DFT results

## Ru(0001) surface with a 1/4 ML p(2×2) oxygen adlayer in hcp hollow sites, S atom (bonded to H and C, and to Ru of the surface; donating an H bond to O) of intact adsorbed BuSH, adsorption density 0.99 nm⁻²
PBEsol ΔSCF on r2SCAN+rVV10 geometries results
remark: its lab check passed, but had no case like this
E_B(S 2p3/2) (E_F = 0, calibrated to one experimental line): 163.31 eV